Calculations on the (100) Pt2CaGeSi surface (P4/nmm, #129) (8.5 Å thick film) with PBEsol yield a work function of 4.2 eV.